Simulation summary

When the (100) surface of KAu3Sn3 (Pmmn, orthorhombic) (slab thickness = 4.7 Å) is calculated with r²SCAN, the nearest-neighbor distance averaged over all atoms is 2.778 Å, the slab thickness between the outermost nuclei is 3.895 Å and the minimum nearest-neighbour distance is 2.659 Å.
We ran HSE on the (10-11) surface of SrMn2F6 (P-31m, trigonal) (slab thickness = 7.0 Å) and found that its nearest-neighbor distance averaged over all atoms is 2.095 Å, its slab thickness between the outermost nuclei is 5.831 Å and its minimum nearest-neighbour distance is 2.001 Å.
We ran GGA-PBEsol on the (10-10) surface of UCoSn (P-62m, hexagonal) (slab thickness = 6.0 Å) (remark: doubtful) and found that its nearest-neighbor distance averaged over all atoms is 2.505 Å and its minimum nearest-neighbour distance is 2.219 Å.
When the (110) surface of C49 titanium disilicide (slab thickness = 10.2 Å) is calculated with r²SCAN, the nearest-neighbor distance averaged over all atoms is 2.461 Å, the slab thickness between the outermost nuclei is 9.108 Å and the minimum nearest-neighbour distance is 2.370 Å.
We ran HSE on the (010) surface of ordered SnS0.5Te0.5 (Pmc2_1, orthorhombic) (slab thickness = 9.2 Å) and found that its nearest-neighbor distance averaged over all atoms is 2.692 Å, its slab thickness between the outermost nuclei is 7.764 Å and its minimum nearest-neighbour distance is 2.548 Å.
We ran r²SCAN on the (100) surface of LaRhPdP2 (P4/nmm) (4.2 Å film) and found that its nearest-neighbor distance averaged over all atoms is 2.486 Å, its slab thickness between the outermost nuclei is 2.477 Å and its minimum nearest-neighbour distance is 2.335 Å.
When the (10-10) surface of Ca3Mg3In2Ga (P-62m, hexagonal) (slab thickness = 6.9 Å) is calculated with r²SCAN, the nearest-neighbor distance averaged over all atoms is 2.970 Å, the slab thickness between the outermost nuclei is 5.279 Å and the minimum nearest-neighbour distance is 2.829 Å.
When the (100) surface of MgCd4S3Te2 (I-4m2) (8.6 Å film) is calculated with HSE, the nearest-neighbor distance averaged over all atoms is 2.575 Å, the slab thickness between the outermost nuclei is 7.340 Å and the minimum nearest-neighbour distance is 2.488 Å.
We ran r²SCAN on the (10-10) surface of NbNi2 (P6_3/mmc, hexagonal) (slab thickness = 4.1 Å) and found that its nearest-neighbor distance averaged over all atoms is 2.378 Å, its slab thickness between the outermost nuclei is 2.819 Å and its minimum nearest-neighbour distance is 2.325 Å.
We ran r²SCAN on the (11-20) surface of ScVB4 (P6/mmm, hexagonal) (slab thickness = 9.1 Å) and found that its nearest-neighbor distance averaged over all atoms is 1.951 Å, its slab thickness between the outermost nuclei is 7.943 Å and its minimum nearest-neighbour distance is 1.699 Å.
We ran HSE on the (110) surface of lithium aluminium oxide (I4_1/amd, tetragonal) (slab thickness = 6.9 Å) and found that its nearest-neighbor distance averaged over all atoms is 1.841 Å, its slab thickness between the outermost nuclei is 5.613 Å and its minimum nearest-neighbour distance is 1.740 Å.
We ran r²SCAN on the (010) surface of HfRhAl (Pnma, orthorhombic) (slab thickness = 8.5 Å) and found that its nearest-neighbor distance averaged over all atoms is 2.549 Å, its slab thickness between the outermost nuclei is 6.590 Å and its minimum nearest-neighbour distance is 2.508 Å.
When the (110) surface of Ir4PtAl5 (P4/mmm, tetragonal) (slab thickness = 4.1 Å) is calculated with r²SCAN, the nearest-neighbor distance averaged over all atoms is 2.586 Å, the slab thickness between the outermost nuclei is 2.092 Å and the minimum nearest-neighbour distance is 2.566 Å.
When the (001) surface of PbBrI (Pnma, orthorhombic) (slab thickness = 10.6 Å) is calculated with r²SCAN, the nearest-neighbor distance averaged over all atoms is 2.933 Å, the slab thickness between the outermost nuclei is 9.233 Å and the minimum nearest-neighbour distance is 2.737 Å.
We ran r²SCAN on the (110) surface of Ag4CuIn (P4/mmm, tetragonal) (slab thickness = 6.3 Å) and found that its nearest-neighbor distance averaged over all atoms is 2.725 Å, its slab thickness between the outermost nuclei is 4.966 Å and its minimum nearest-neighbour distance is 2.565 Å.
We ran r²SCAN on the (110) surface of NbNi2Al3 (P4/mmm, tetragonal) (slab thickness = 4.0 Å) and found that its nearest-neighbor distance averaged over all atoms is 2.464 Å, its slab thickness between the outermost nuclei is 2.236 Å and its minimum nearest-neighbour distance is 2.408 Å.
We ran HSE on the (010) surface of Mg2ZrO4 (C2/m) (8.3 Å film) and found that its nearest-neighbor distance averaged over all atoms is 1.941 Å, its slab thickness between the outermost nuclei is 6.953 Å and its minimum nearest-neighbour distance is 1.878 Å.
When SrAg2SnS4 (I222) is calculated with r²SCAN (remark: doubtful: two programs disagree under PBEsol), the nearest-neighbor distance averaged over all atoms is 2.521 Å and the c lattice constant is 7.833 Å.
When the (100) surface of AgZn2GaS4 (I-42m, tetragonal) (slab thickness = 13.7 Å) is calculated with HSE, the nearest-neighbor distance averaged over all atoms is 2.289 Å, the slab thickness between the outermost nuclei is 14.03 Å and the minimum nearest-neighbour distance is 2.180 Å.
We ran r²SCAN on the (010) surface of V7Ru5 (Cmmm, orthorhombic) (slab thickness = 18.9 Å) and found that its nearest-neighbor distance averaged over all atoms is 2.523 Å, its slab thickness between the outermost nuclei is 16.91 Å and its minimum nearest-neighbour distance is 2.425 Å.
When the (110) surface of YZrN2 (P4/mmm) (9.4 Å film) is calculated with r²SCAN, the nearest-neighbor distance averaged over all atoms is 2.271 Å, the slab thickness between the outermost nuclei is 7.158 Å and the minimum nearest-neighbour distance is 2.090 Å.
When the (0001) surface of Ti3Mo2 (R-3m, rhombohedral) (slab thickness = 4.6 Å) is calculated with r²SCAN, the nearest-neighbor distance averaged over all atoms is 2.434 Å, the slab thickness between the outermost nuclei is 3.224 Å and the minimum nearest-neighbour distance is 2.367 Å.
We ran r²SCAN on the (110) surface of CaBi (P4/mmm, tetragonal) (slab thickness = 13.1 Å) and found that its nearest-neighbor distance averaged over all atoms is 3.387 Å, its slab thickness between the outermost nuclei is 10.72 Å and its minimum nearest-neighbour distance is 3.329 Å.
We ran r²SCAN on the (010) surface of Sr3Cu2O5 (Immm, orthorhombic) (slab thickness = 5.9 Å) and found that its nearest-neighbor distance averaged over all atoms is 2.089 Å, its slab thickness between the outermost nuclei is 4.216 Å and its minimum nearest-neighbour distance is 1.869 Å.
We ran r²SCAN on the (110) surface of Cs2NaTiCl6 (Fm-3m, cubic) (slab thickness = 7.3 Å) and found that its nearest-neighbor distance averaged over all atoms is 2.673 Å, its slab thickness between the outermost nuclei is 6.921 Å and its minimum nearest-neighbour distance is 2.331 Å.
When the (110) surface of VWPd4 (P4/mmm, tetragonal) (slab thickness = 5.8 Å) is calculated with r²SCAN, the nearest-neighbor distance averaged over all atoms is 2.603 Å, the slab thickness between the outermost nuclei is 4.060 Å and the minimum nearest-neighbour distance is 2.521 Å.
We ran r²SCAN on the (010) surface of Nb5GaSn2 (C2/c, monoclinic) (slab thickness = 10.6 Å) and found that its nearest-neighbor distance averaged over all atoms is 2.697 Å, its slab thickness between the outermost nuclei is 9.163 Å and its minimum nearest-neighbour distance is 2.577 Å.
We ran HSE on the (010) surface of MgCd3SSe3 (Cm) (4.2 Å film) and found that its nearest-neighbor distance averaged over all atoms is 2.484 Å, its slab thickness between the outermost nuclei is 2.748 Å and its minimum nearest-neighbour distance is 2.372 Å.
When the (001) surface of Ca4IrZn (C2/c, monoclinic) (slab thickness = 5.5 Å) is calculated with GGA-PBEsol, the nearest-neighbor distance averaged over all atoms is 2.716 Å, the slab thickness between the outermost nuclei is 4.738 Å and the minimum nearest-neighbour distance is 2.493 Å.
We ran GGA-PBEsol on the (101) surface of Ni2TlSe2 (I4/mmm) (11.0 Å film) and found that its nearest-neighbor distance averaged over all atoms is 2.417 Å, its slab thickness between the outermost nuclei is 10.36 Å and its minimum nearest-neighbour distance is 2.216 Å.
When the (100) surface of MnFeAl (P4/nmm) (4.2 Å film) is calculated with GGA-PBEsol, the nearest-neighbor distance averaged over all atoms is 2.413 Å, the slab thickness between the outermost nuclei is 2.959 Å and the minimum nearest-neighbour distance is 2.343 Å.
We ran r²SCAN on the (100) surface of PtCu3 (I4/mmm, tetragonal) (slab thickness = 5.6 Å) and found that its nearest-neighbor distance averaged over all atoms is 2.544 Å, its slab thickness between the outermost nuclei is 3.715 Å and its minimum nearest-neighbour distance is 2.535 Å.